First-principles data

When CrO2Cl2 + HI → CrO2ClI + HCl (gas-phase protonolysis) is calculated with ωB97X-D3(BJ), the activation entropy at 298 K and 1 bar relative to the separated reactants on the singlet surface is -141.6 J/(mol K) and the zero-point vibrational energy contribution to the enthalpy of activation from separated reactants along the singlet path is -2.1 kJ/mol. When the gas-phase abstraction Ir(acac)3 + CH3 → Ir(CH3C(O)CHC(CH2)O)(acac)2 + CH4 (acac: acetylacetonate) is calculated with ωB97X-D3(BJ), the molar activation entropy from infinitely separated reactants along the doublet reaction path at 1 bar and 298 K is -133.0 J/(mol K) and the ZPE contribution to ΔH‡ relative to the separated reactants on the doublet surface is -1.8 kJ/mol. We ran ωB97X-D3(BJ) on WBr5 + HI → WBr4I + HBr (gas-phase protonolysis) and found that its molar activation entropy from infinitely separated reactants along the doublet reaction path at 1 bar and 298 K is -155.7 J/(mol K) and its ZPE contribution to ΔH‡ relative to the separated reactants on the doublet surface is -3.0 kJ/mol.